First-principles data

AcInTeSe (space group #119) by optB86b-vdW → heat of formation -1.15 eV atom⁻¹
TiMoMnRu3Ga2 (space group Cmme), double counting: fixed, bands: pbesol, kelvin: 600 by PBEsol+DMFT at 600 K with a fixed double counting, paramagnetic → DMFT-calculated electronic gap of the paramagnet 0.0 eV, effective mass enhancement from dynamical mean-field theory 2.09, electronic specific heat coefficient γ per formula unit from dynamical mean-field theory 33.3 mJ/(mol K²), largest PM-state long-lived site magnetic moment along one axis calculated with DMFT 1.29 μ_B, largest equal-time local moment ⟨m_z²⟩^(1/2) from dynamical mean-field theory (DMFT) 2.31 μ_B
Sc3Ge2 (space group #186) by DFT-r2SCAN → heat of formation -0.89 eV atom⁻¹
NiCo3S4 (space group #166) by r²SCAN+rVV10 → volume per atom 16.1 Å^3/atom
Al2MoTe4 (space group P21/m) by r²SCAN+rVV10 → heat of formation -0.40 eV atom⁻¹
magnesium polonide (MgPo) (space group #186) by DFT-r2SCAN → magnetic moment 0.00 Bohr magnetons per atom
(0001) Mg2Fe2Tc2O9 surface (space group #165) by DFT-r2SCAN → ionization potential 4.62 eV
PtSi3 (space group R-3m) by DFT-r2SCAN → volume per atom 17.9 Å^3/atom
NiScRhO5 (space group #14) by r²SCAN+U → density ρ 5.95 g/cm^3, decomposition energy (negative if stable) 60 meV/atom, N(E_F) 0.21 per eV per atom
CuCoB2O5 (space group #2) by r²SCAN+U → volume per atom 9.8 Å^3/atom
CaSiAs2S6 (space group #148) by DFT-r2SCAN → heat of formation -0.69 eV atom⁻¹
LaYTiO5 (space group #14) by DFT-r2SCAN → density ρ 5.09 g/cm^3, decomposition energy (negative if stable) 62 meV/atom, cohesion energy 7.02 eV atom⁻¹
Tc5RuSb (space group #11) by DFT-r2SCAN → heat of formation -0.01 eV atom⁻¹
CaFeScO4 (space group #11) by r²SCAN+U → calculated minimum vertical gap between the valence and conduction bands 1.86 eV
ZnTi2Te4 (space group C2/m) by DFT-r2SCAN → heat of formation -0.68 eV atom⁻¹
Sr2ZnSeO6 (space group I4/m) by DFT-r2SCAN → density ρ 5.95 g/cm^3, decomposition energy (negative if stable) 48 meV/atom, cohesion energy 4.46 eV atom⁻¹